DFT results

Task: estimate the r2SCAN+rVV10 result for CsKPb2Cl6 [R3].
Answer: electrons per atom (filled shells, Pb 6p) 1.3, electrons per atom (filled shells, Cl 3p) 5.6 and band centre from the valence band top (filled shells, Cl 3p) -2.37 eV

Task: estimate the r²SCAN result for tetragonal CuLa$_{2}$Pd$_{3}$Zn$_{4}$ [P$\bar{4}$m2].
Answer: electrons per atom (filled shells, La 5d) 2.3, band centre from the Fermi level (filled shells, La 5d) -2.38 eV, electrons per atom (filled shells, La 4f) 0.2, band centre from the Fermi level (filled shells, La 4f) -1.87 eV, electrons per atom (filled shells, Pd 4d) 9.5 and band centre from the Fermi level (filled shells, Pd 4d) -3.25 eV